Computed values

* Ga3AlO6 in Cm, +1.6% biaxial strain in the (001) plane: PBE+D3(BJ) (remark: doubtful) directionally averaged hole effective mass (harmonic mean) 5.241 m0
* 8H-SiC, ε_[0001] = -4.5%, uniaxial: r2SCAN+D3(BJ) directionally averaged hole effective mass (harmonic mean) 0.521 m0, E_strain 39.38 meV atom⁻¹, uniaxial stress σ (positive in tension) -27.81 GPa [experiment: unstrained SiC (phase not stated): hole mass 1 m_e]
* InAlSb2 in R3m, No. 160, (0001) biaxial strain, ε = -0.75%: DFT-PBE directionally averaged hole effective mass (harmonic mean) 0.086 m0
* YYbAl2O6 in P-3m1, No. 164: DFT-PBEsol (remark: 4f levels left out) directionally averaged hole effective mass (harmonic mean) 1.129 m0, modulus of rigidity (Hill average) 91.61 GPa, Young's modulus E in the Hill approximation 236.9 GPa, elastic tensor component C11 279.2 GPa, elastic tensor component C12 128.3 GPa
* InB7N8 in Cmm2, No. 35, pressure: 4 GPa: DFT (LDA) (remark: doubtful) directionally averaged hole effective mass (harmonic mean) 0.707 m0
* GeO2 in P6_322, No. 182: DFT (LDA) directionally averaged hole effective mass (harmonic mean) 2.301 m0
* Y7AlN8 in Cm, No. 8: DFT-r2SCAN directionally averaged hole effective mass (harmonic mean) 0.488 m0
* hexagonal InGaO3 in P6_3/mmc, No. 194, pressure: 6 GPa: DFT-PBEsol directionally averaged hole effective mass (harmonic mean) 1.557 m0
* La2Y2Lu2O9 in P3m1, +2.4% uniaxial strain along [0001], other dimensions held: DFT-PBE (remark: doubtful) directionally averaged hole effective mass (harmonic mean) 3.294 m0
* Zn2SnSiO6 in R3, No. 146, (11-20) biaxial strain, ε = +3%: DFT (LDA) directionally averaged hole effective mass (harmonic mean) 2.016 m0, E_strain 18.59 meV atom⁻¹, average in-plane normal stress (+ tensile, − compressive) 9.803 GPa
* Ga2AlAs3 in Cm, No. 8: DFT-PBE directionally averaged hole effective mass (harmonic mean) 0.097 m0, total energy with respect to the Imm2-ordered phase -0.233 meV atom⁻¹
* SiP2O7 in P63/m: DFT-PBE directionally averaged hole effective mass (harmonic mean) 1.882 m0
* cubic In2Ge2O7: PBEsol+D3(BJ) directionally averaged hole effective mass (harmonic mean) 1.757 m0
* Li2GeO3 in Cmc21, -0.5% biaxial strain in the (010) plane: PBE+D3(BJ) (remark: doubtful) directionally averaged hole effective mass (harmonic mean) 2.911 m0
* MoS2, 2D slab, uniaxial strain of +1.5% parallel to the shortest primitive vector: DFT-r2SCAN directionally averaged hole effective mass (harmonic mean) 2.318 m0, E_strain 2.435 meV atom⁻¹, uniaxial stress (tension positive) 1.856 N/m
* HgZnSiSe2S2 in P-4, No. 81, (110) biaxial strain, ε = +3%: optB86b-vdW directionally averaged hole effective mass (harmonic mean) 0.603 m0
* LiBiZr2Se6 in Pmm2: DFT (LDA) (remark: doubtful: the gap is so narrow that the bands may be inverted) directionally averaged hole effective mass (harmonic mean) 0.604 m0
* Mg3H4O5 in P-3m1, +1% uniaxial strain along [1-100]: r2SCAN+rVV10 directionally averaged hole effective mass (harmonic mean) 1.378 m0
* cubic AlLaO3, ε_[110] = +1%, uniaxial: DFT-PBEsol (remark: doubtful) directionally averaged hole effective mass (harmonic mean) 0.935 m0
* InGaAl2Sb4 in Pmm2, No. 25, pressure: 1 GPa: DFT-PBEsol directionally averaged hole effective mass (harmonic mean) 0.101 m0
* InGaAl2O6 in R3, No. 146, (10-10) biaxial strain, ε = -2%: DFT-PBE (remark: doubtful) directionally averaged hole effective mass (harmonic mean) 1.797 m0
* alpha-Si3N4, ε = +2.4% along [0001], all other strain components zero: DFT-PBE directionally averaged hole effective mass (harmonic mean) 1.512 m0, uniaxial stress σ (positive in tension) 10.02 GPa
* Mg2HgSe2S in Cmc2_1, No. 36: DFT-PBEsol directionally averaged hole effective mass (harmonic mean) 0.421 m0
* ilmenite-type MnNiO3 in R-3, +4.5% uniaxial strain along [1-100]: DFT-PBE (remark: not the ground state; doubtful: the gap is so narrow that the bands may be inverted) directionally averaged hole effective mass (harmonic mean) 1.757 m0
* In2Ga3Al3N8 in Pm, No. 6, (001) biaxial strain, ε = -3%: DFT-r2SCAN directionally averaged hole effective mass (harmonic mean) 0.666 m0, E_strain 28.27 meV atom⁻¹, average in-plane normal stress (+ tensile, − compressive) -12.90 GPa
* AuInBr4 in C2/m, No. 12: PBE+D3(BJ) (remark: doubtful) directionally averaged hole effective mass (harmonic mean) 1.549 m0
* Mg6CdZnSe8 in Cmmm, No. 65: revPBE+D3 (remark: doubtful) directionally averaged hole effective mass (harmonic mean) 0.490 m0
* cubic perovskite PbZrO3: optB88-vdW (remark: doubtful) directionally averaged hole effective mass (harmonic mean) 1.652 m0
* GaAlS3 in Cc, No. 9: DFT-PBEsol (remark: doubtful) directionally averaged hole effective mass (harmonic mean) 0.895 m0
* Pb3Sn3WO12 in R3, No. 146: DFT (LDA) directionally averaged hole effective mass (harmonic mean) 2.988 m0
* LiAlS2 in P3m1, No. 156: DFT-PBEsol (remark: doubtful) directionally averaged hole effective mass (harmonic mean) 0.921 m0
* H2ZrWO6 in R-3, No. 148: DFT-PBEsol directionally averaged hole effective mass (harmonic mean) 0.749 m0